First-principles data

r2SCAN gives monoclinic O14RhSi2Sr8 (space group C2, monoclinic) a mean Bader basin volume V_Bader of Sr of 16.6 Å3, a mean Bader basin volume V_Bader of Rh of 10.8 Å3, a mean Bader basin volume V_Bader of Si of 2.8 Å3 and a mean Bader basin volume V_Bader of O of 15.3 Å3.
r2SCAN+U gives tetragonal Ca2ClFeO3 (space group P4/nmm, tetragonal) a mean Bader basin volume V_Bader of Ca of 12.3 Å3, a mean Bader basin volume V_Bader of Fe of 7.6 Å3, a mean Bader basin volume V_Bader of O of 13.8 Å3 and a mean Bader basin volume V_Bader of Cl of 27.3 Å3.
r2SCAN+rVV10 predicts that Ruddlesden-Popper Ba3S7Zr2 (space group P4_2/mnm, tetragonal) has a mean Bader basin volume V_Bader of Ba of 27.4 Å3, a mean Bader basin volume V_Bader of Zr of 12.1 Å3 and a mean Bader basin volume V_Bader of S of 30.4 Å3.
r2SCAN+rVV10 gives monoclinic BiCl6Fr2Rb (space group P2_1/c, monoclinic) a mean Bader basin volume V_Bader of Fr of 45.2 Å3, a mean Bader basin volume V_Bader of Rb of 27.0 Å3, a mean Bader basin volume V_Bader of Bi of 19.9 Å3 and a mean Bader basin volume V_Bader of Cl of 37.0 Å3.
r2SCAN+rVV10 gives C10H20I2Si2 (space group P-1) a mean Bader basin volume V_Bader of Si of 4.5 Å3, a mean Bader basin volume V_Bader of C of 13.9 Å3, a mean Bader basin volume V_Bader of H of 7.2 Å3 and a mean Bader basin volume V_Bader of I of 44.9 Å3.
r2SCAN predicts that monoclinic AsPd8Sb2 (space group C2/m, monoclinic) has a mean Bader basin volume V_Bader of Pd of 16.6 Å3, a mean Bader basin volume V_Bader of Sb of 17.2 Å3 and a mean Bader basin volume V_Bader of As of 14.3 Å3.
r2SCAN predicts that rhombohedral Co15Ni2Y2 (space group R-3m, rhombohedral) has a mean Bader basin volume V_Bader of Y of 14.0 Å3, a mean Bader basin volume V_Bader of Co of 12.5 Å3 and a mean Bader basin volume V_Bader of Ni of 11.9 Å3.
r2SCAN+U gives rhombohedral F6TiV (space group R-3, rhombohedral) a mean Bader basin volume V_Bader of Ti of 6.7 Å3, a mean Bader basin volume V_Bader of V of 9.6 Å3 and a mean Bader basin volume V_Bader of F of 15.1 Å3.
r2SCAN+rVV10 predicts that MnCrS4 (space group P2/m) has a mean Bader basin volume V_Bader of Mn of 9.0 Å3, a mean Bader basin volume V_Bader of Cr of 9.1 Å3 and a mean Bader basin volume V_Bader of S of 21.7 Å3.
r2SCAN gives double perovskite BiCs2F6K a mean Bader basin volume V_Bader of Cs of 38.1 Å3, a mean Bader basin volume V_Bader of K of 18.1 Å3, a mean Bader basin volume V_Bader of Bi of 17.0 Å3 and a mean Bader basin volume V_Bader of F of 18.2 Å3.
r2SCAN gives rhombohedral Ag2Ba6IrPt (space group R3, rhombohedral) a mean Bader basin volume V_Bader of Ba of 36.7 Å3, a mean Bader basin volume V_Bader of Ir of 44.1 Å3, a mean Bader basin volume V_Bader of Pt of 44.5 Å3 and a mean Bader basin volume V_Bader of Ag of 55.0 Å3.
r2SCAN predicts that rhombohedral AgIn3 (space group R-3m, rhombohedral) has a mean Bader basin volume V_Bader of Ag of 21.8 Å3 and a mean Bader basin volume V_Bader of In of 24.3 Å3.
r2SCAN predicts that CsLu2Cu3Se5 (space group Cmcm) has a mean Bader basin volume V_Bader of Cs of 33.0 Å3, a mean Bader basin volume V_Bader of Lu of 14.3 Å3, a mean Bader basin volume V_Bader of Cu of 14.9 Å3 and a mean Bader basin volume V_Bader of Se of 29.5 Å3.
r2SCAN predicts that hexagonal Co4Ga6La (space group P-6m2, hexagonal) has a mean Bader basin volume V_Bader of La of 21.4 Å3, a mean Bader basin volume V_Bader of Co of 14.0 Å3 and a mean Bader basin volume V_Bader of Ga of 15.1 Å3.
r2SCAN+rVV10 gives SiH2Se (space group Pnna) a mean Bader basin volume V_Bader of Si of 7.1 Å3, a mean Bader basin volume V_Bader of H of 13.0 Å3 and a mean Bader basin volume V_Bader of Se of 38.8 Å3.
r2SCAN predicts that orthorhombic LiPu2RbS4 (space group Cmcm, orthorhombic) has a mean Bader basin volume V_Bader of Rb of 27.4 Å3, a mean Bader basin volume V_Bader of Li of 3.4 Å3, a mean Bader basin volume V_Bader of Pu of 21.1 Å3 and a mean Bader basin volume V_Bader of S of 32.5 Å3.